Crystal	Space group	Case	Functional	Remark	Cell volume per atom [Å³ per atom]
TaV5C4	P4/m	-	HSE06	-	9.6
Rh8Ge	I4/mmm	-	HSE12	-	13.5
Ca2Ni6SnC	R-3m	biaxially strained by -2.4% in the (0001) plane	r²SCAN	-	14.6
In2GaAl2BAs6	P1	P1 order with 60% unlike pairs	PBEsol	-	22.7
FeCuSi	P6_3/mmc	-	r²SCAN	not the ground state; doubtful	11.6
MgHgSe2	Cc	-	HSE06	-	27.8
Zr2GeAsTe2	P-4m2	-	rev-vdW-DF2	-	21.9
TaRhAu	I4mm	-3.6% biaxial strain in the (001) plane	r²SCAN	-	15.8